Formula, Space group, System, Theory, Remark, Result
reaction WH2Cp2(g) + 10 HCOOH(g) → W(s) + 20 CO(g) + 16 H2(g), -, -, r2SCAN+rVV10//rev-vdW-DF2, "this method missed its lab check, putting depositions too far uphill", "reaction energy (electronic) 25.27 eV; ΔrG at 200 °C, pi = 1 bar for every gas 4.60 eV; ΔrG at 300 °C, pi = 1 bar for every gas 1.13 eV; ΔrG at 400 °C, pi = 1 bar for every gas -2.36 eV"
scandium trialuminide, Pm-3m, "randomly distributed substitutional Cl on Al sites, concentration 4% on the aluminum sublattice, 2.9 per 100 sites overall, frozen ions, orientationally averaged", PBEsol + Kubo-Greenwood, -, electrical resistivity in the T → 0 limit 48.5 μΩ·cm; specific residual resistivity of the defects ρ0/c 17 μΩ cm per % of sites
HfF4(-111) facet, -, "reaction Hf(hfac)4* → Hf vacancy + Hf(hfac)4(g) at a top Hf atom (originally bonded to 6 F), A = 1.78 nm² per surface cell", RPBE//r2SCAN+rVV10, not checked against measurements; a state may be metastable, energy change on desorption of the etch product -1.44 eV
molybdenite (molybdenum(IV) sulfide), P63/mmc, "S-site C complexed with S-site C, 2H polytype, at the measured lattice, charge -1, D3h symmetry, local vibrational mode: the 2nd highest of 5, shared by the defect's C and C, 2-fold degenerate", PBEsol, -, harmonic frequency ω 686 cm⁻¹
diamond-cubic germanium, Fd-3m, "B-vacancy complex, spin-polarized, total moment 1 μB at charge state -2 and 0 μB at charge state -3", DD-r2SCAN, the pair isn't bound at some charges; less sure for a partly filled level; depends on the cell's size; such values missed their lab check, "vertical transition energy for radiative electron capture, initial charge state -2 0.05 eV; vertical photoionization energy for electron emission from charge state -3 0.16 eV; vertical emission energy for recombination of a valence band hole with the defect in charge state -3 0.54 eV; vertical photoionization energy for hole emission from charge state -2 0.65 eV"
SiO2 on Si0.75Ge0.25(001) strained to Si, -, "Si dangling bond (backed by two Si and one Ge, a model of the Pb1 centre) near the interface, 1.0 Å into the Si0.75Ge0.25 from interface 1, total charge 0, reaction: Si• + H2S → Si-SH + H", r2SCAN, one path at one site in one model; an end point may not be fully relaxed; not checked against measurements, Ea (forward) 1.73 eV
amorphous In-Ga oxide (In:Ga = 2:1), -, "Ga atom (neighbours O at 1.94, 1.95, 1.98, 1.98 and 1.99 Å; H at 1.83 Å; nearest metal In at 2.86 Å; 1.83 Å from the defect) at an O vacancy holding one H (charge +1; as H on metal; the missing O was bonded to 2 In and 1 Ga; nearest metals In at 1.9 Å, Ga at 2.0 Å, In at 2.5 Å, In at 3.4 Å and In at 3.4 Å)", r2SCAN, "not checked against measurements; a learned potential made the glass; without the cell's charged background, about 0.2 eV higher per unit of positive charge; with the core hole its sign may differ", "initial-state ΔBE(Ga 1s) vs. the Ga mean in the defect-free film -0.19 eV; Ga 1s BE shift (initial state only, same atom, defective minus pristine) 0.51 eV"
one N atom replacing one O atom in amorphous In-Zn oxide (In:Zn atomic ratio 5:1), -, "at the position of a host O atom formerly bound to In (2.04 Å), In (2.07 Å) and In (2.11 Å)", HSE06 (relaxed in HSE06), "a learned potential made the glass; not checked against measurements, and a related check on crystals missed; the RPA puts such levels lower in energy; one site in one model; includes a lasting rearrangement of the glass", charge-state transition level (+/-) under the CBM -0.06 eV
zircon-type ZrSiO4, -, Ag interstitial, HSE06, a lower state may be missing; the carriers may be the host's own; a further charge may be stable; this method missed its lab check, minimum stable charge state -1 e
amorphous In-Ga-Zn-O (In:Ga:Zn = 5:1:3), -, "O atom (bonded to 3 In and 1 Ga at 1.86 to 2.39 Å), quenched structure 6, no defects", LAK on r2SCAN geometries, such values missed their lab check; a learned potential made the glass, electric quadrupole coupling constant C_Q of the O-17 nucleus 4.25 MHz
dmap(ads) + HCOOH(ads) → Hdmap(ads) + HCOO(ads) on Cu(111), -, "Hdmap: 1-dimethylamino-2-propanol, dmap: 1-dimethylamino-2-propoxide", optB88-vdW//rev-vdW-DF2, not checked against measurements, "surface reaction energy ΔE, each adsorbate in its own cell -0.11 eV"
a-HfO2 functionalized with OH at 6.7 groups/nm², -, "surface O atom (bonded to 2 Hf, and to Si of the adsorbate; 1.3 Å below the adsorbate-free surface's top heavy atom) beside intact adsorbed SiMe2Cl2, surface coverage 0.84 nm⁻²", r2SCAN on r2SCAN+rVV10 geometries, "one small patch, and a learned potential made the glass; at best metastable, as a reacted form is lower; a bond of the surface opens", "initial-state Bader charge of O (no core hole) -1.50 e; O Bader charge (core-hole state, incl. hole charge) -0.89 e"